First-principles data

Y2InAlN4 (Pm), neutral Al vacancy, 32-atom cell / r2SCAN+D3(BJ)-ATM / M_tot per cell 3 Bohr magnetons / largest local spin magnetic moment μ_spin 0.618 Bohr magnetons
L10 MnAl, Ag atom occupying a Mn lattice site (Ag_{Mn}), 1 out of 16 / DFT-r2SCAN (remark: doubtful) / M_tot per cell 40.78 Bohr magnetons
tetragonal MgZnO2 (P-4m2), (100) surface, 14.6 Å thick layer / DFT-HSE06 / IP 6.56 eV
rhombohedral Ge3Te4 (R-3m) / DFT-HSE06 (remark: doubtful: it includes the strain energy of another functional's geometry) / formation energy from the elements -0.01 eV/atom
rhombohedral TiCoPtAl (R3m), Au atom occupying a Pt lattice site (Au_{Pt}), 1 out of 8 / DFT-HSE06 / theoretical largest Eg near the Fermi energy 0.400 eV / theoretical energy of the lowest unoccupied state relative to the highest occupied state 0.000 eV
MgCd5S2Te4 (Cm), neutral Mg interstitial, 24-atom cell, from the pure elements / DFT-PBEsol / ΔEf 0.64 eV
C14 TiZn2, Ga atom occupying a Zn lattice site (Ga_{Zn}) (12-fold site), 1 out of 24 / PBEsol+DMFT / highest long-lived on-site d-electron moment in the paramagnetic (PM) phase 0.752 Bohr magnetons / maximum equal-time d-shell moment 1.861 Bohr magnetons
In4NP2As (Pm), Se substituting for As, 1 in 4 / r2SCAN+rVV10 / theoretical energy of the lowest unoccupied state relative to the highest occupied state 0.000 eV
tetragonal SrCoSi (P4/nmm), neutral Si antisite on the Co site (Si_{Co}), supercell size: 24 atoms / DFT-PBEsol / mean density of states in a window of roughly ±0.4 eV centred on EF 0.656 states/eV per atom
Ag4Cu3 (I4mm), neutral Ag vacancy (next to 8 Ag and 5 Cu), 35-atom cell / DFT-r2SCAN / average nearest-neighbor outward relaxation at the defect site -0.045 Å / largest displacement of a host atom 0.076 Å
monoclinic Ti4CoBi2 (C2/c), neutral missing Ti atom (V_{Ti}), supercell size: 28 atoms / DFT-r2SCAN / mean density of states in a window of roughly ±0.4 eV centred on EF 0.899 states/eV per atom
trigonal Fe2Co2PtNi (P-3m1), (10-10) surface, 3.5 Å thick layer / HSEsol (remark: doubtful: it includes the strain energy of another functional's geometry) / surface formation energy 2.37 J/m²
Ta4GaTeSe3S4 (R3m) / r2SCAN+SOC (remark: doubtful: the cell and its end members may not have kept one structure) / E_mix (ref. Ta4GaTe4S4 and Ta4GaSe4S4, both F-43m) 6.057 meV/atom
tetragonal K2MnI5 (I4mm) / r2SCAN+rVV10 / largest local spin magnetic moment μ_spin 4.104 Bohr magnetons
hexagonal Cr4ZnC2P (P-6m2) / PBEsol+DMFT / highest long-lived on-site d-electron moment in the paramagnetic (PM) phase 0.360 Bohr magnetons / maximum equal-time d-shell moment 1.948 Bohr magnetons / quasiparticle mass enhancement factor m*/mb 1.356
triclinic Sc5Fe (P-1) / BEEF-vdW / mean density of states in a window of roughly ±0.4 eV centred on EF 1.222 states/eV per atom
orthorhombic Sr2Pd (Pnma), (001) surface, 14.5 Å thick layer / DFT-HSE06 (remark: doubtful: it includes the strain energy of another functional's geometry) / surface formation energy 0.36 J/m²
Cs4ZnCdSb2H2 (Pm) / PET-OMat-S (machine-learned potential) / formation energy from the elements -0.34 eV/atom
cubic Ti4CuTe8 (F-43m) / DFT-r2SCAN / formation energy from the elements -0.74 eV/atom
ZnBr2, neutral missing Zn atom (V_{Zn}) in a sheet, supercell size: 36 atoms / DFT (LDA) / E_vac − E_CBM 5.79 eV
rhombohedral VPd2Au (R3m) / MACE-MPA-0 (machine-learned potential) / bulk elastic modulus 146 GPa
monoclinic YBiMo2N6 (C2/c) / DFT-PBEsol / CBM effective mass 0.70 m0
orthorhombic TiNbMoCo (Imm2), (010) surface, 6.4 Å thick layer / DFT-r2SCAN / mean density of states in a window of roughly ±0.2 eV centred on EF 1.269 states/eV per atom
monoclinic Ba4CuPt7 (P2/m), large pair separation / r2SCAN+SOC (remark: doubtful: it includes the strain energy of another functional's geometry) / pairwise interaction energy ΔE_int (positive = repulsive) -0.024 eV